strontium zinc oxide SrZnO$_{2}$ (#156)
functional: HSE06 with spin-orbit coupling where it matters, at 300 K
density-of-states mass of the electrons in HSE06: 0.34 mₑ

manganese titanium oxide MnTi$_{2}$O$_{6}$ (#58)
functional: r2SCAN meta-GGA
net magnetic moment: 0.00 μB per atom

NiPtO3 (R3c)
functional: HSE06 hybrid DFT
volume: 10.3 Å³ per atom

magnesium aluminum telluride MgAl$_{4}$Te$_{7}$ (#5), (110) facet
functional: r2SCAN meta-GGA
surface energy: 0.39 J/m²

trirutile F$_{6}$Fe$_{2}$Li (#102)
functional: r2SCAN+U
net magnetic moment: 0.00 μB per atom

magnesium beryllium telluride MgBe$_{7}$Te$_{8}$ (#36)
functional: r2SCAN+rVV10
shear modulus: 35 GPa
Young's modulus: 87 GPa

barium copper oxide BaCu$_{2}$O$_{4}$ (#88)
functional: r2SCAN meta-GGA
volume: 13.3 Å³ per atom

intermetallic NbW$_{7}$ (#123)
functional: the Boltzmann equation for a metal (r2SCAN, scaled by Ziman's formula, with PBEsol's spin-orbit correction)
phonon-limited resistivity at 77 K by Ziman's formula: 0.81 μΩ cm

yttrium copper sulfide YCu$_{3}$S$_{3}$ (#148), (0001) facet
functional: r2SCAN meta-GGA
ionization potential: 4.41 eV

ruthenium phosphide RuP$_{4}$ (#15)
functional: HSE06 hybrid DFT
computed least direct gap: 1.60 eV
lab value: RuP4 (r, CdP4 type, P21/c): band gap 0.38 eV (powder, 300 to 500 K, thermal gap, twice the resistivity activation energy, resistivity vs temperature)

ordered Ta$_{0.5}$Nb$_{0.5}$Mo (#225)
functional: r2SCAN meta-GGA
net magnetic moment: 0.00 μB per atom

Zr2InN (P63/mmc)
functional: r2SCAN meta-GGA
phonon-limited resistivity at 300 K along the best direction in r2SCAN: 30.50 μΩ cm
ratio of the highest to the lowest resistivity by direction in r2SCAN: 1.10
phonon-limited resistivity at 77 K by Ziman's formula in r2SCAN: 4.01 μΩ cm
rise of the phonon-limited resistivity with temperature at 300 K in r2SCAN: 0.395 % per K
Drude lifetime of the electrons at 300 K in r2SCAN: 11.1 fs
plasma energy in r2SCAN: 3.74 eV

cesium zinc tin sulfide Cs$_{2}$ZnSnS$_{4}$ (#15), (001) facet
functional: r2SCAN+rVV10
surface energy: 0.29 J/m²

intermetallic Tc$_{9}$Ni (#11)
functional: DFT (PBEsol)
logarithmic mean energy of the phonons that couple: 20.2 meV
London penetration depth without defects: 47 nm
coherence length without defects: 76 nm
spread of the superconducting gap over the Fermi surface: 44 %
product of λ and the phonons' mean square energy: 302 meV²

iron chromium vanadium oxide Fe$_{2}$CrVO$_{6}$ (#146)
functional: r2SCAN+U
volume: 10.1 Å³ per atom

1T-S$_{2}$Ta (#164)
functional: vdW-DF3-opt2
formation energy: -1.12 eV per atom
lab value: S2Ta (phase not stated): formation enthalpy -84.6 kcal/mol (298 K)

NbC (P63/mmc)
functional: r2SCAN meta-GGA
shear modulus: 193 GPa
Young's modulus: 478 GPa
lab value: NbC (Fm-3m): Young's modulus 580 GPa; NbC (cubic, Fm-3m): shear modulus 200 GPa (293 K)

Lu2ZnS4 (Fd-3m)
functional: r2SCAN+rVV10
density: 5.83 g/cm³
energy above competing phases: 22 meV/atom
cohesive energy: 5.23 eV/atom

Ba$_{3}$H$_{2}$Si$_{4}$ (#15)
functional: r2SCAN meta-GGA
formation energy: -0.47 eV per atom

ordered GaSe$_{0.75}$S$_{0.25}$ (#194), wavelength: 405, thickness: 500, diameter: 20, bias: 1.2, gap: HSE06, bands: semilocal
functional: a photodiode's simulation (drift-diffusion, with HSE06's gap and AMSET on r2SCAN's bands)
photodiode bandwidth: 38.56 GHz
quantum efficiency at 405 nm: 67 %
bandwidth-efficiency product: 25.79 GHz
saturation current density: 6409.2 A/cm²

TcMnB2 (I41md)
functional: r2SCAN meta-GGA
volume: 9.2 Å³ per atom

lithium barium aluminum silicide LiBa$_{2}$AlSi$_{2}$ (#72)
functional: r2SCAN meta-GGA
volume: 26.6 Å³ per atom

Tl2CuAuO2 (F222), (100) surface
functional: r2SCAN+U
surface energy: 0.23 J/m²

AlBe$_{2}$F$_{14}$H$_{4}$InNNa$_{2}$Tl$_{3}$ (#1)
functional: r2SCAN+rVV10
Young's modulus: 45 GPa